Nb$_{3}$ZrC$_{4}$ in #221 by DFT-PBEsol (remark: doubtful) => energy of mixing from ZrC and NbC in the Fm-3m structure -2.391 meV/atom